Within HLE17, In$_4$GaP$_5$ in I$\bar{4}$ is found to have an effective mass of electrons of 0.08 m₀.
Zn$_2$SeTe in I$\bar{4}$2d was studied in DFT (PBEsol), where its effective mass of electrons equals 0.09 m₀.
Within PBEsol+D3(BJ), K2MgCdAs2 in P-4m2 is found to have an effective mass of electrons of 0.11 m₀.
Ca$_3$BeN$_2$O in P4/mmm was studied in hybrid DFT (HSE06), where its effective mass of electrons equals 0.37 m₀.